First-principles data

A C dangling bond (backed by three Si) (charge 0; spin moment 1 μB; 0.9 Å into the 4H-SiC from the interface at the C face (000-1) of 4H-SiC; nearest its centre are C at 0.0 Å, Si at 1.8 Å and Si at 1.8 Å) in a stack of polar-face SiO₂/4H-SiC interface model 2 was studied in PBEsol on HSE06 geometries (remark: atoms' shifts narrowly missed their lab check; one small model of the interface), where its initial-state C 1s binding energy shift due to the defect, for a single atom 0.0 Å from the defect centre equals 0.49 eV, its mean initial-state Si 2p core-level shift (CLS) in binding energy due to the defect for 3 atoms at 1.8 Å from its centre equals -0.04 eV, its mean initial-state C 1s core-level shift (CLS) in binding energy due to the defect for 3 atoms at 2.9 Å from its centre equals 0.05 eV, its initial-state Si 2p binding energy shift due to the defect, for a single atom 2.9 Å from the defect centre equals 0.03 eV, its mean initial-state C 1s core-level shift (CLS) in binding energy due to the defect for 6 atoms at 3.1 Å from its centre equals 0.00 eV and its mean initial-state O 1s core-level shift (CLS) in binding energy due to the defect for 2 atoms at 3.2 Å from its centre equals -0.03 eV.